formula	symmetry	system	functional	result	experiment
MnFeCoSi	F-43m	-	r2SCAN meta-GGA	crystal density 7.63 g cm⁻³; energy above the lowest-energy combination of other phases 71 meV per atom; cohesive energy Ec 4.63 eV per atom; N(EF) 0.30 per eV per atom	-
Bi17Se4	R-3m	-	r2SCAN+D4	bulk modulus B0 32 GPa	-
cobalt ferrite	P4122	-	r2SCAN+U	maximum local magnetic moment 3.94 μB; spontaneous magnetization 0.47 T; energy advantage of parallel spin alignment over the best alternative arrangement -207 meV per magnetic atom	CoFe2O4 (spinel, Fd-3m): saturation magnetisation = 0.534 T (298 K)
silicon mononitride	Pnnm	-	r2SCAN meta-GGA	crystal density 2.80 g cm⁻³; cohesive energy Ec 5.71 eV per atom	SiN (phase not stated): density = 3.17 g/cm³ (silicocyanogen, (Si2N2)x)
Ca3MgSnTe5	P3m1	-	r2SCAN meta-GGA	crystal density 4.77 g cm⁻³; energy above the lowest-energy combination of other phases 36 meV per atom; cohesive energy Ec 3.64 eV per atom	-
Ba4ZnNi2O9	P321	-	r2SCAN+U	enthalpy of formation -2.12 eV per atom	-
AlMo3Si2ON8H3	P3m1	-	r2SCAN+D4	net spin moment 0.00 μ_B/atom	-
Ni6Mo2Sb2O17	R32	(0001) slab	r2SCAN+U+rVV10	semilocal ionisation potential IP = E_vac − EV 8.83 eV; semilocal electron affinity χ = E_vac − EC 5.85 eV	-